hydroxylated α-cristobalite SiO2(101) (single silanols, 4.9 OH/nm²), V atom (in ClH2NOV; bonded to O, N and Cl, and to O of the surface) of the adsorbed product of the step O-VOCl2* + NH3 → O-VOCl(NH2)* + HCl (earlier: VOCl3 binds at O-H and loses Cl as HCl), coverage 0.61 per nm² by r2SCAN on r2SCAN+rVV10 geometries (remark: the product may have lower forms) → Bader charge of V (ground state) 2.10 e
Os (P63/mmc), V migration by the vacancy mechanism, on Os's site, paired with a vacancy of Os by r2SCAN → Bader charge of V (at the transition state) 1.23 e, magnetic moment of V (at the transition state) 0 μB, relaxation volume (at the transition state) -2.1 Å³, shortest V-Os distance (at the transition state) 2.40 Å
IrO2 (#136), vanadium diffusing by the vacancy mechanism, on Ir's site, paired with a vacancy of Ir by r2SCAN → Bader charge of V (in the lowest state) 2.27 e, magnetic moment of V (in the lowest state) 0 μB, relaxation volume (in the lowest state) -4.9 Å³, shortest V-O distance (in the lowest state) 1.70 Å
CoSi2 (Fm-3m), V migration by the interstitial mechanism by r2SCAN → Bader charge of V (at the transition state) 0.78 e, magnetic moment of V (at the transition state) 0.86 μB, relaxation volume (at the transition state) 12.7 Å³, shortest V-Si distance (at the transition state) 2.29 Å, shortest V-Co distance (at the transition state) 2.82 Å
V substituted at the Zr position in non-crystalline Ni50Zr50, mean over sites by r2SCAN (remark: a learned potential made the glass) → Bader charge of V 0.56 e, Bader volume of V 13.9 Å³, magnetic moment of V 1.90 μB, distance from V to its nearest atom 2.46 Å